According to DFT (r2SCAN), Cs3Sr(AsO4)2 in C2/m has a formation enthalpy of -1.93 eV atom⁻¹. According to DFT (r2SCAN), BaMgRuIn2 in P4/mmm has a λ at the reflectance dip of 420 nm and a R_min at the reflectivity dip of 40 %.